Simulation summary

Q: What does PBE give for monoclinic In2Ga3Al3N8 in Cm, No. 8 (ε_[001] = +0.5%, uniaxial)?
A: The longest distance from In to its first shell of neighbours is 2.157 Å and the mean transverse strain is -0.131 %.

Q: What does RPBE give for RhCoAl2 in P4/mmm (-1.5% uniaxial strain along [100])?
A: The calculated band gap is 0.00 eV.

Q: What does SevenNet-0 (machine-learned potential) give for Rb4LiF5 in R-3m?
A: The formation energy is -2.59 eV per atom.

Q: What does LDA give for TiSe in P63/mmc?
A: The density of states within about 0.2 eV of the Fermi level is 0.590 states/eV per atom.

Q: What does PBEsol give for Ga4P3As in Amm2 (+0.75% uniaxial strain along [100])?
A: The volume is 20.8 Å³ per atom.

Task: estimate the SCAN result for trigonal MoReS3Te in P3m1, No. 156 (pressure: 2 GPa).
Answer: magnetic moment 0.12 μB per atom

Task: estimate the PBEsol result for SiGe in Ama2 (+1.6% uniaxial strain along [100]).
Answer: lowest optical phonon at the zone centre (negative if imaginary) 65.72 cm⁻¹

Q: What does PBEsol give for rhombohedral Sb in R-3m (+1% uniaxial strain along [11-20])?
A: The mean transverse strain is -0.370 %.